* C1 K2 O3 [#14]: DFT-r2SCAN modulus of rigidity 13.4 GPa, Young's modulus (Y) 35.1 GPa, Poisson's coefficient ν 0.31, density ρ 2.47 g/cm³, K 25.6 GPa, universal anisotropy index A^U 2.9; vs measured: density 2.428 g/cm³ (monoclinic)
* I1 Nb1 S4 [#15]: r²SCAN+rVV10 mean atomic volume 25.8 Å3/atom
* HgIn2Bi [Fm-3m]: r²SCAN+rVV10 absorption cross section per particle volume (C_abs/V) for a small sphere immersed in water, 400 to 700 nm 6.2 μm²/μm³, absorption cross section per particle volume (C_abs/V) for a small sphere immersed in water, 700 to 1350 nm 5.1 μm²/μm³
* Ga2 Ir2 Pd1 Zn1 Zr3 [#38]: DFT-r2SCAN density of states at the Fermi level with spin-orbit coupling 0.47 per eV per atom
* GdHSe [P-6m2]: DFT-r2SCAN energy offset ΔE to the next same-spin valence band 0.83 eV
* Ba2 Br6 V1 [#14]: r²SCAN+U+rVV10 average QTAIM atomic volume of Ba 26.8 Å³, average QTAIM atomic volume of V 12.2 Å³, average QTAIM atomic volume of Br 36.3 Å³
* Ag1 Al1 [#166]: DFT-r2SCAN ρ × λ (worst axis) 11.0 ×10⁻¹⁶ Ω m²
* CaPtGe2 [Cmcm]: DFT-r2SCAN elastic stiffness constant C11 158 GPa, elastic stiffness constant C12 69.4 GPa, elastic stiffness constant C13 41.7 GPa, elastic stiffness constant C22 156 GPa, elastic stiffness constant C23 65.7 GPa, elastic stiffness constant C33 224 GPa
* orthorhombic Cs2SO4: r²SCAN shifted to the HSE06 gap energy at which direct absorption first reaches 1 per micrometre 8.01 eV, calculated onset–gap separation (E_onset − E_gap) 0.99 eV, energy at which direct absorption first reaches 10 per micrometre 8.14 eV, direct absorption coefficient at 589 nm 0.00 per μm, photovoltaic efficiency limit of a 0.5 μm film from direct optical transitions 0.0 %
* La1 Ni3 Si1 [#99]: DFT-r2SCAN magnetic moment 0.11 μB/atom
* Ba1 In1 Rh1 Sn1 [#160]: DFT-r2SCAN formation energy per atom -0.56 eV atom⁻¹
* ordered Na0.5Li0.5NbO2 [#164]: DFT-HSE06 calculated VBM–CBM gap 2.36 eV
* As3 Ba3 Nb1 O1 [#62]: r²SCAN+rVV10 modulus of rigidity 16.8 GPa, Young's modulus (Y) 44.5 GPa, Poisson's coefficient ν 0.32, density ρ 4.89 g/cm³, K 41.3 GPa, universal anisotropy index A^U 1.5
* Ba1 H6 La1 Mn1 [#216]: DFT-r2SCAN E above hull 48 meV/atom, atomization energy per atom 3.08 eV atom⁻¹, density ρ 5.14 g/cm³
* poitevinite (CuSO4·H2O): r²SCAN+rVV10 electron DOS effective mass 16 mₑ, effective DOS Nc (T = 300 K) 1.6e+21 cm⁻³, energy separation to the next conduction band of the same spin 0.09 eV, effective mass of holes 21 mₑ, hole density-of-states effective mass 15 mₑ, effective density of states in the valence band at room temperature 1.4e+21 cm⁻³
* Ag5 Al7 [#6]: DFT-r2SCAN Ag 4d orbital occupancy per atom 9.7, Ag 4d-band center vs. EF (occupied states) -5.76 eV, Al 3p orbital occupancy per atom 2.3, Al 3p-band center vs. EF (occupied states) -4.25 eV